Task: estimate the DLPNO-CCSD(T)/CBS//B3LYP-D4 plus ωB97M-V/SMD solvation result for Si-Cl bond breaking in SiH3-Cl (etch species: HF2⁻, solvent: water) (3 further explicit waters, etchant at 1 mol/L, associative path) (remark: this method missed its lab check; the change with temperature is unreliable; rough, as its top isn't a saddle).
Answer: log10 of the Eyring rate per bond in s⁻¹ (80 °C, 1 mol/L of etchant) 7.8

Q: What does binary-encounter-Bethe (BEB) theory on Hartree-Fock orbitals with an ωB97M-V threshold give for gaseous W(CF3)Cl5 (name: pentachloro(trifluoromethyl)tungsten) (remark: not checked against measurements; Hartree-Fock's electronic state may differ from DFT's)?
A: The electron-impact ionization rate coefficient (Maxwellian electrons, kT = 2 eV) is 2.2e-16 m³/s, the electron-impact ionization rate coefficient (Maxwellian electrons, kT = 3 eV) is 2.4e-15 m³/s, the electron-impact ionization rate coefficient (Maxwellian electrons, kT = 5 eV) is 2e-14 m³/s and the electron-impact ionization rate coefficient (Maxwellian electrons, kT = 10 eV) is 1.2e-13 m³/s.

Q: What does HSE06 ΔSCF on r2SCAN+rVV10 geometries give for an N atom (bonded to 2 C and Hf; accepting an H bond from O) of intact adsorbed Hf(NEtMe)4 on hydroxylated monoclinic HfO2(-111), with 2.3 terminal OH and 2.3 bridging OH per nm² (coverage 0.76 per nm²) (remark: not checked against measurements)?
A: The core-level N 1s binding-energy shift (relative to N bonded to 2 C and Hf in gaseous Hf(NEtMe)4) is -0.21 eV.

Q: What does a mean-field microkinetic model on optB88-vdW//rev-vdW-DF2 (worse than guessing on published processes) give for ruthenium thermal ALD on Ru(10-15), metal precursor Ru(C5H5)2, co-reactant HCOOH (doses: 10 Pa for 2 s then 100 Pa for 10 s, with 5 s purges) (remark: this model missed its lab check; every site acts as a step edge in the model; the precursor already loosens a ligand as it lands; the model has no sink for the precursor's carbon, so any that stays limits growth; no growth of Ru, with solid C favoured; that may be false, as this functional puts deposition too far uphill)?
A: The net Ru growth per cycle (100 °C) is 0.00 atoms/nm².

Task: estimate the binary-encounter-Bethe (BEB) theory on Hartree-Fock orbitals with an ωB97M-V threshold result for gaseous GeCl3(NEtMe) (name: trichloro(ethylmethylamino)germane) (remark: not checked against measurements).
Answer: total electron-impact ionization cross section at 10 eV 0.144 Å², total electron-impact ionization cross section at 12 eV 0.435 Å², total electron-impact ionization cross section at 15 eV 2.02 Å², total electron-impact ionization cross section at 20 eV 6.87 Å², total electron-impact ionization cross section at 30 eV 14.0 Å² and total electron-impact ionization cross section at 50 eV 20.1 Å²

Q: What does r2SCAN+rVV10 give for Hf0.25Zr0.75O2 in the tetragonal P42/nmc structure with Ca replacing 3.12% of the cations, charge-balanced by vacancies on 1.56% of the O sites (stress-free, one quasi-random Zr24Hf7CaO63 cell)?
A: The effective coordination number of O is 3.4 and the mean bond length of O is 2.154 Å.

Q: What does GGA-PBEsol give for anatase TiO2 with 1 Sr for Ti and 1 O vacancy in 8 formula units (lowest arrangement found, stress-free, space group P1, the ideal anatase cell's axes a ≤ b, single domain at 0 K and fixed strain) (remark: the same calculation in r2SCAN+rVV10 missed its lab check; the anatase cell is probably only metastable; the anatase cell is partly reconstructed)?
A: The mean static permittivity is 23.4, the static permittivity along a is 30.0, the static permittivity along b is 18.4 and the static permittivity along c is 21.7.

Q: What does DLPNO-CCSD(T)/CBS//B3LYP-D4 plus ωB97M-V/SMD solvation give for the cleavage of the Si-O bond in the hydrogen silsesquioxane model cluster SiH3-OSiH3 by aqueous HF2⁻ (3 further explicit waters, etchant at 1 mol/L, associative path) (remark: this method missed its lab check; the change with temperature is unreliable)?
A: The log10 of the Eyring rate per bond in s⁻¹ (80 °C, 1 mol/L of etchant) is 1.2.

Q: What does transition-state theory on rev-vdW-DF2//r2SCAN+rVV10 give for the reaction O-H* + Ru(EtCp)(dmpd) → O-Ru(EtCp)* + Hdmpd (Ru(EtCp)(dmpd) = (2,4-dimethylpentadienyl)(ethylcyclopentadienyl)ruthenium) at a full inhibitor layer of (dimethylamino)trimethylsilane (bound by SiMe3(NMe2) + H* → SiC3H9* + C2H7N; 0.7 per nm²) on methylated amorphous SiO2 (a model of SiOCH), with 2.8 Si-CH3 and 1.4 OH per nm² (1.45 nm² cell, gas at 10 Pa) (remark: not checked against measurements; from a constrained structure, not a true saddle; one patch of a glass that a learned potential made; the slab may have a lower form; the top may be a constrained point on the way into the layer; with estimated vibrations)?
A: The log10 of the net rate per site in s⁻¹, ignoring competing reactions (150 °C) is -16.9, the log10 of the net rate per site in s⁻¹, ignoring competing reactions (250 °C) is -13.2 and the log10 of the net rate per site in s⁻¹, ignoring competing reactions (350 °C) is -11.1.

Q: What does r2SCAN+rVV10 give for the tetragonal polymorph of Hf0.5Zr0.5O2 (P42/nmc) with 6.25% of its cation sites taken by Y and 6.25% by Ta (stress-free, one quasi-random Hf14Zr14Y2Ta2O64 cell)?
A: The mean Bader charge of Y is 2.26 e, the mean Bader charge of Hf is 2.74 e, the mean Bader charge of Zr is 2.70 e, the mean Bader charge of Ta is 3.01 e and the mean Bader charge of O is -1.35 e.

Q: What does RPBE//rev-vdW-DF2 give for the reaction MoCp(CO)2* → MoCp(CO)* + CO* on Mo(321) (remark: this method puts whole depositions too far uphill)?
A: The reaction energy (each species adsorbed separately) is -0.47 eV.

Q: What does r²SCAN give for H interstitial in 3:1:1 (In:Ga:Zn) amorphous In-Ga-Zn oxide (charge +1, as a hydroxyl whose O is bonded to In at 2.12 Å, In at 2.31 Å, with the next O 1.87 Å from H) (remark: a learned potential made the glass; this method's wavenumbers just missed their lab check)?
A: The harmonic O-H stretch wavenumber is 3439 cm-1, the O-H bond length is 0.979 Å and the Bader charge of H is 0.58 e.